Calculated properties

With DD-PBE0 on HSE06 geometries, we obtain for a substitutional tantalum impurity at the hafnium site adjacent to a substitutional scandium impurity at the hafnium site in HfO$_2$ (Pca2$_1$) (charge -1, spin 1/2, about C1 symmetry, nucleus: Hf with 7 O at 2.04 to 2.23 Å, 3.45 Å from the atom with the most spin) (remark: the electron may be partly the host's own) a net spin on the atom (in its Voronoi cell) of 0.006 electrons.